Calculated properties

At the PBE0-D3(BJ)//ωB97X-D3(BJ) level, the gas-phase dissociative ionization e⁻ + TeH(NMe2) → TeH + NMe2⁺ + 2 e⁻ (remark: not checked against measurements; a ground state's spin is unsure; the ion is taken intact, though it has a lower isomer) shows a thermochemical threshold Eth(0 K) of 10.27 eV. At the r²SCAN+rVV10 on rescaled r²SCAN geometries level, C bound to the Cu vacancy in tetragonal Cu-Al compound CuAl₂ (I4/mcm, no. 140) (remark: not checked against measurements) shows a log₁₀(N_vac/N_host) for a trapped C fraction of 0.5 at T = 100 °C of -6.9, a log₁₀(N_vac/N_host) for a trapped C fraction of 0.5 at T = 400 °C of -4.5 and a log₁₀(N_vac/N_host) for a trapped C fraction of 0.5 at T = 800 °C of -3.3. According to CCSD(T)//ωB97X-D3(BJ), the gas-phase dissociative ionization e⁻ + 4-MeC6H4NH2 → C7H8N (SMILES Cc1ccc([NH])cc1) + H⁺ + 2 e⁻ (parent molecule: 4-methylaniline) has a thermochemical threshold Eth(0 K) of 17.43 eV. At the ωB97M-V//ωB97X-D3(BJ) level, the gas-phase dissociative ionization e⁻ + 1-C4H8 → CH2CHCH2CH2 + H⁺ + 2 e⁻ (parent molecule: 1-butene) shows a thermochemical threshold Eth(0 K) of 17.75 eV. According to rev-vdW-DF2, the reaction Al(CH₃)F(a) → Al(CH₃)(a) + F(a) on Al-terminated γ-TiAl(110) (remark: this method missed its lab check) has a transition-state energy relative to the adsorbed reactant of 0.43 eV. According to transition-state theory on rev-vdW-DF2//r²SCAN+rVV10, the reaction [C2H5O]* + Hf(NMe2)4 → NMe2* + [C2H5O]Hf(NMe2)3 (Hf(NMe2)4 = tetrakis(dimethylamido)hafnium) at a full inhibitor layer of ethanol (bound by EtOH + OH* → C2H5O* + H2O; 4.1 per nm²), less one molecule per cell, on OH-terminated amorphous TiO₂ (4.1 OH nm⁻²) (A = 1.46 nm², P = 10 Pa) (remark: not checked against measurements; in the adsorbed product the ligand only bridges to the surface; one patch of a glass that a learned potential made; with estimated vibrations) has an Arrhenius activation energy for desorption of the gaseous product at 250 °C of 1.13 eV and a log10 of the rate coefficient for desorption of the gaseous product in s⁻¹ at 250 °C of 11.2. According to LAK on r²SCAN geometries, an O atom (bonded to 4 In at 2.12 to 2.26 Å) in amorphous In-Ga oxide (In:Ga = 3:1) (defect-free, quenched sample 1) (remark: such values missed their lab check; a learned potential made the glass) has a ¹⁷O C_Q of 0.80 MHz. According to GGA-PBEsol, wurtzite GaN with Zn on 16.7% of the cation sites and Hf on 16.7% of the cation sites ((0001) film at +2% biaxial strain, one quasi-random Ga32Zn8Hf8N48 cell, single domain) (remark: the same calculation in r2SCAN+rVV10 missed its lab check) has a piezoelectric modulus d33,f of a laterally clamped film along the surface normal of 10.42 pm/V. At the rev-vdW-DF2//r²SCAN+rVV10 level, the reaction Ti(NMe2)4 → Ti(NMe2)3* + NMe2* (dissociative adsorption) on O(2×2)/Ru(0001) (θ = 0.25 ML, hcp hollow) (1.01 nm² supercell) (remark: not checked against measurements) shows an energy of the product at the best site found, relative to the separated reactants of -2.87 eV. At the ωB97M-V//r²SCAN+rVV10 level, NiCp2 adsorbed on fluorinated monoclinic HfO2(-111), with 18.3 F per nm² (adsorbed as the whole molecule, 0.76 per square nanometre) (remark: not checked against measurements; the surface is metastable, as it has a lower form; a bond of the surface opens) shows an E_slab+ads − E_slab − E_ads,free of -0.70 eV. According to HSE06 on r²SCAN+rVV10 geometries, an SnS-type monolayer of GeS (at -2% strain along the armchair axis with the other axis held, relaxed from a polar start) (remark: not checked against measurements) has an in-plane P_2D of 537 pC/m and an effective charge from the dipole moment per metal atom divided by its polar displacement of 4.2 e. At the harmonic transition-state theory on r²SCAN+rVV10//rev-vdW-DF2 level, CHCC* → CCC* + H* on the Si-terminated NbSi₂(101̄2) surface (remark: the same calculation in rev-vdW-DF2 missed its lab check on barriers; the surface itself rearranges) shows a log10 kf(200 °C) in s⁻¹ of 1.0, a log10 kf(300 °C) in s⁻¹ of 3.0, a log10 kf(400 °C) in s⁻¹ of 4.5 and a 300 °C reverse rate constant per site at unit coverages, log10(k/s⁻¹) of 3.9. According to HSE06 ΔSCF on r²SCAN+rVV10 geometries, an Al atom (in C6H20AlN3; bonded to 3 N, and to O of the surface) of reacted Al(NMe2)3 (turned into C6H20AlN3 (with H2 from the slab, on O)) on amorphous SiO₂ with a surface OH density of 4.1 nm⁻² (adsorption density 0.69 nm⁻²) (remark: its lab check passed, but had no case like this; one small patch, and a learned potential made the glass; the surface is metastable, as it has a lower form; its calibration, in a metal, may not carry over; other products may be lower) has an EB(Al 2p3/2) (adsorbate-free surface E_vac = 0, calibrated to one experimental line) of 79.89 eV. According to ωB97X-D3(BJ), gaseous V(NEtMe)4⁺ (singlet, cation of: tetrakis(ethylmethylamido)vanadium) has a Hirshfeld partial charge on vanadium of 0.49 e and a Hirshfeld charge on each ethylmethylamido ligand of 0.13 e. At the B2GP-PLYP-D3(BJ)//ωB97X-D3(BJ) level, the gas-phase dissociative electron attachment e⁻ + Mn(EtCp) → Mn + EtCp⁻ (remark: not checked against measurements) shows a thermochemical threshold Eth(0 K) of 0.55 eV. According to DFT-LDA, rutile TiO2 with 2 Al for Ti and 1 O vacancy in 16 formula units (lowest arrangement found, (100) film at +2% biaxial strain, space group P1) (remark: not checked against measurements; the rutile cell can't hold a distortion that may lower it) has a calculated electronic band gap of 2.0 eV. According to r²SCAN + T-matrix and Boltzmann transport, oxygen vacancies in cassiterite (SnO₂) (neutral defects, 1 × 10²⁰ cm⁻³, directionally averaged) (remark: this method missed its lab check; a lower structure may have been missed; this charge state may not be the stable one) has a κph at room temperature for a 20 nm phonon-boundary scattering length of 9.91 W/m·K, a κph at room temperature for a 100 nm phonon-boundary scattering length of 16.0 W/m·K and a κph at room temperature for a 1000 nm phonon-boundary scattering length of 22.1 W/m·K. At the harmonic transition-state theory on optB88-vdW//rev-vdW-DF2 level, Al(CH₃)ClI* → Al(CH₃)Cl* + I* on the Al-terminated Al₃Ti(110) surface (remark: the same calculation in rev-vdW-DF2 missed its lab check on barriers) shows a log10 kf(200 °C) in s⁻¹ of 11.9, a log10 kf(300 °C) in s⁻¹ of 12.0, a log10 kf(400 °C) in s⁻¹ of 12.0, a 300 °C reverse rate constant per site at unit coverages, log10(k/s⁻¹) of 12.2 and a log10 of the reaction probability per incident gas molecule at 300 °C of 0.0. At the PBE0-D3(BJ)/SMD//B3LYP-D4 with 12 explicit outer waters level, the aqueous equilibrium [Sc(H2O)7]³⁺ + SO4²⁻ ⇌ [Sc(SO4)(H2O)5]⁺ + 2 H2O (ligand, in any protonation state: sulfate) (remark: the same calculation in ωB97M-V/SMD missed its lab check; the method's mean absolute error on like measurements is 2.2 log units) shows a log10 of the association constant at 25 °C of 9.3. According to detailed balance with unit sticking on optB88-vdW//rev-vdW-DF2, Mo(110) with adsorbed CH₃CH₂OH (remark: the same calculation in rev-vdW-DF2 missed its lab check on binding energies) has a log10 of the desorption rate constant in s⁻¹ at 200 °C of 7.1, a log10 of the desorption rate constant in s⁻¹ at 300 °C of 8.7 and a log10 of the desorption rate constant in s⁻¹ at 400 °C of 9.8. According to HSE06 hybrid DFT, a pair made of a Ge dopant on a Si site and a N vacancy defect in beta-Si₃N₄ (P6₃/m, no. 176) (N site, CN = 3 (Si), d_avg = 1.74 Å, M = 1 μB (q = -2), 0 μB (q = -3), metastable at q = -2) (remark: it has rearranged away from the named sites; such values missed their lab check) has a luminescence band width at 0 K for capture of a hole by the defect with charge -3 of 0.53 eV. At the scalar-relativistic r²SCAN level, the Zn + Sr system (two neutral atoms in free space) (pair energy minus the sum of the isolated-atom energies, lowest state found) (remark: not checked against measurements) shows a two-body interaction energy at 0.25 Å separation of 11531.1 eV, a two-body interaction energy at 0.3 Å separation of 7444.6 eV, a two-body interaction energy at 0.35 Å separation of 4972.2 eV, a two-body interaction energy at 0.4 Å separation of 3474.4 eV, a two-body interaction energy at 0.45 Å separation of 2480.9 eV and a two-body interaction energy at 0.5 Å separation of 1812.2 eV. According to rev-vdW-DF2, Cu(111) with adsorbed CH₃C(O)CHC(O)CO (remark: this method missed its lab check) has a formation energy referenced to gas-phase CH₄, H₂O and H₂ of 7.47 eV. According to r²SCAN+rVV10, the reaction C6H6N* + H2 → aniline + H* at a full inhibitor layer of aniline (bound by aniline + OH* → C6H6N* + H2O; 3.9 per nm²) on amorphous Ta2O5 with 4.7 OH per nm² (1.27 nm² cell) (remark: one patch of a glass that a learned potential made; the slab has a lower form) has a Bader net atomic charge of the reacting N at the saddle point of -1.25 e.